{"compound": "tetragonal Y4AsTe3", "space_group": "I4/mmm", "method": "r2SCAN+rVV10", "Fermi-level DOS projected onto Y 4d orbitals (per eV per Y atom)": 0.70, "Fermi-level DOS projected onto As 4s orbitals (per eV per As atom)": 0.003, "Fermi-level DOS projected onto As 4p orbitals (per eV per As atom)": 0.066, "Fermi-level DOS projected onto Te 5s orbitals (per eV per Te atom)": 0.006, "Fermi-level DOS projected onto Te 5p orbitals (per eV per Te atom)": 0.063}
{"compound": "rhombohedral MgGa2Te4", "space_group": "R-3m", "method": "r2SCAN+rVV10", "modulus of rigidity [GPa]": 16.7, "Young modulus [GPa]": 42.3, "Poisson ratio (ν)": 0.26, "calculated density [g/cc]": 5.21, "K [GPa]": 28.3, "AU": 0.77}
{"compound": "tetragonal Fe3Co5", "space_group": "P4/mmm", "method": "r2SCAN", "remark": "metallic, and in good metals electrons carry most of the heat", "B/G": 1.91, "P-wave velocity VP [km/s]": 6.31, "transverse sound velocity [km/s]": 3.50, "Debye sound velocity vD [km/s]": 3.90, "Debye characteristic temperature [K]": 518, "minimal lattice thermal conductivity (k_min) [W/mK]": 1.5}
{"compound": "monoclinic SrCaAg2F6", "space_group": "P2_1/c", "method": "r2SCAN", "effective electron mass in the b direction [m_e]": 0.54, "conduction-band effective mass at 14° from [10−1] [m_e]": 0.56, "conduction-band effective mass at 22° from [101] [m_e]": 0.57}
{"compound": "orthorhombic MoSi", "space_group": "Cmcm", "method": "r2SCAN", "mean Mo Bader volume [Å3]": 15.0, "mean Si Bader volume [Å3]": 13.1}
{"compound": "CaPd4", "space_group": "Imma", "method": "r2SCAN", "per-atom electron population of the occupied Pd(4d) states": 9.5, "occupied Pd 4d band center relative to the Fermi level [eV]": -2.30}
{"compound": "monoclinic Tl3YPu2Te6", "space_group": "C2/m", "method": "HSE06", "calculated minimum direct band gap [eV]": 1.27}
{"compound": "orthorhombic Mg2Pt5Ga", "space_group": "Pbam", "method": "r2SCAN", "mean Mg Bader volume [Å3]": 4.9, "mean Pt Bader volume [Å3]": 19.8, "mean Ga Bader volume [Å3]": 11.1}
{"compound": "tetragonal TiRhPtGa", "space_group": "I-4m2", "method": "r2SCAN", "ρλ product along the least favorable axis [×10⁻¹⁶ Ω m²]": 61.6}
{"compound": "cubic SrPt3O4", "space_group": "Pm-3n", "method": "r2SCAN", "per-atom electron population of the occupied Pt(5d) states": 8.4, "occupied Pt 5d band center relative to the Fermi level [eV]": -3.55, "per-atom electron population of the occupied O(2p) states": 5.0, "occupied O 2p band center relative to the Fermi level [eV]": -5.88}
{"compound": "trigonal CaEuCu2Sb2", "space_group": "P-3m1", "method": "r2SCAN", "absorption cross section per unit volume of a small sphere in water from 400 to 700 nm [μm²/μm³]": 13, "absorption cross section per unit volume of a small sphere in water from 700 to 1350 nm [μm²/μm³]": 1.4}
{"compound": "rhombohedral Na3CuTi3S8", "space_group": "R-3m", "method": "r2SCAN", "Cu quadrupolar coupling magnitude [MHz]": 11.2, "highest Cu NQR frequency [MHz]": 5.58, "main component Vzz of the EFG tensor at Ti [×10²¹ V/m²]": 3.19, "quadrupole asymmetry parameter for titanium": 0.08, "Ti quadrupolar coupling magnitude [MHz]": 19.1, "highest Ti NQR frequency [MHz]": 4.08}
{"compound": "orthorhombic Sc3SiSe2", "space_group": "Immm", "method": "r2SCAN", "DOS(EF) [per eV per atom]": 0.32}
{"compound": "tetragonal SrRhAlSi2", "space_group": "I-4m2", "method": "r2SCAN", "mean imaginary dielectric constant ε₂ due to interband transitions at wavelengths of 800 to 2500 nm": 22}
{"compound": "tetragonal Y2Rh3ZnGa4", "space_group": "P-4m2", "method": "r2SCAN", "absorption cross section per unit volume of a small sphere in water from 400 to 700 nm [μm²/μm³]": 23, "absorption cross section per unit volume of a small sphere in water from 700 to 1350 nm [μm²/μm³]": 4.6}
{"compound": "tetragonal MnPd2Au9", "space_group": "P4/mmm", "method": "r2SCAN", "plasma energy ħω_p [eV]": 5.71, "root-mean-square Fermi velocity [×10⁵ m/s]": 8.00, "interconnect figure of merit ρλ [×10⁻¹⁶ Ω m²]": 13.4, "min. plasma freq. [eV]": 5.41, "maximum Drude plasma frequency [eV]": 5.86, "product of resistivity and electron mean free path along the most favourable axis [×10⁻¹⁶ Ω m²]": 12.9}